rutile-type TiO2 with 2 substitutional Al on the Ti sublattice and 1 vacancy on the O sublattice per 8-formula-unit cell, lowest arrangement found, (001) film at -1% biaxial strain, space group Cm / r²SCAN+rVV10 (remark: not checked against measurements) / fractional contribution of oxygen to the valence band edge: 0.98 / fraction of Ti character at the bottom of the conduction band: 0.89 / fraction of O character at the bottom of the conduction band: 0.09
TiO2 in the anatase structure, (101) film at 0% biaxial strain, space group I41/amd / r²SCAN+rVV10 (remark: not checked against measurements) / fractional contribution of oxygen to the valence band edge: 0.97 / fraction of Ti character at the bottom of the conduction band: 0.98
Ge-alloyed anatase TiO2 with 1 Ge on the Ti sublattice per 8 formula units, stress-free, space group P-42m / r²SCAN+rVV10 (remark: not checked against measurements) / fractional contribution of oxygen to the valence band edge: 0.96 / fraction of Ti character at the bottom of the conduction band: 0.98
SrTiO3 (perovskite, 4 f.u. cell, 1 Ba in place of Sr), (111) film at -2% biaxial strain, space group Pm / r²SCAN+rVV10 (remark: not checked against measurements; for one orientation of the dopants) / fractional contribution of oxygen to the valence band edge: 0.99 / fraction of Ti character at the bottom of the conduction band: 0.93
perovskite CaTiO3 with 1 Ta for Ti and 1 N for O in 8 formula units, lowest arrangement found, stress-free, space group P1 / r²SCAN+rVV10 (remark: not checked against measurements) / fractional contribution of oxygen to the valence band edge: 0.48 / fractional contribution of nitrogen to the valence band edge: 0.38 / fractional contribution of tantalum to the valence band edge: 0.06 / fractional contribution of titanium to the valence band edge: 0.05 / fraction of Ti character at the bottom of the conduction band: 0.93 / fraction of O character at the bottom of the conduction band: 0.05
Hf-alloyed anatase TiO2 with 1 Hf on the Ti sublattice per 8 formula units, stress-free, space group P-42m / r²SCAN+rVV10 (remark: not checked against measurements) / fractional contribution of oxygen to the valence band edge: 0.97 / fraction of Ti character at the bottom of the conduction band: 0.97
La/Al co-doped CaTiO3 perovskite (3 La replacing Ca and 3 Al replacing Ti per 8 f.u.), one quasi-random cell, stress-free, space group P1 / r²SCAN+rVV10 (remark: not checked against measurements) / fractional contribution of oxygen to the valence band edge: 0.96 / fraction of Ti character at the bottom of the conduction band: 0.94
Ca-doped, O-deficient anatase TiO2 (2 Ca_Ti + 2 V_O in 8 f.u.), lowest arrangement found, stress-free, space group P-1 / r²SCAN+rVV10 (remark: not checked against measurements; the anatase cell is probably only metastable; the anatase cell is partly reconstructed) / fractional contribution of oxygen to the valence band edge: 0.91 / fractional contribution of titanium to the valence band edge: 0.06 / fraction of Ti character at the bottom of the conduction band: 0.97